Zn2Cd2SSe3 (P3m1, No. 156) / r²SCAN / hole conductivity effective mass (directional harmonic mean) 0.364 m_0 / Voigt–Reuss–Hill shear modulus 20.62 GPa / polycrystalline Young's modulus (Hill) 55.46 GPa / second-order elastic constant C11 86.63 GPa / second-order elastic constant C12 46.01 GPa
C10H10Br2CdN6O2 (P-1, No. 2) / HSE06+D3(BJ) (remark: doubtful) / hole conductivity effective mass (directional harmonic mean) 1.154 m_0
cesium arsenate (Cs3AsO4) (Imm2, No. 44) / r²SCAN (remark: doubtful) / hole conductivity effective mass (directional harmonic mean) 4.540 m_0
C4SeS5 (Pc, No. 7), at 2 GPa / HSE06+D3 (remark: doubtful) / hole conductivity effective mass (directional harmonic mean) 2.011 m_0